{"compound": "cubic CaSiO3 perovskite", "space_group": "Pm-3m", "system": "-1% uniaxial strain along [001]", "method": "HSE06+BSE", "index of refraction n at a wavelength of 589 nm accounting for electron-hole attraction": 1.965, "experiment": "unstrained CaSiO3 (wollastonite, P-1): refractive index = 1.632 (at 589 nm, single listed value)"}
{"compound": "tetragonal YAlO2S", "space_group": "#99", "system": "at the lattice parameters of BiAlO2S", "method": "HSE06+BSE", "index of refraction n at a wavelength of 589 nm accounting for electron-hole attraction": 2.187}
{"compound": "orthorhombic ZnSiN2", "system": "[001], [100] shear strain component = +5.4%", "method": "HSE06+BSE", "index of refraction n at a wavelength of 589 nm accounting for electron-hole attraction": 2.305, "experiment": "ZnSiN2 (Pna21): refractive index = 2.179 (film, at 676.4 nm, in the basal plane, TE min guided mode, assumed to be n_x)"}
{"compound": "paraelectric BaAl2O4", "system": "ε_[1-100] = +1.5%, uniaxial", "method": "HSE06+BSE", "index of refraction n at a wavelength of 589 nm accounting for electron-hole attraction": 1.792, "experiment": "unstrained BaAl2O4 (P63): refractive index = 1.683 (at 589 nm)"}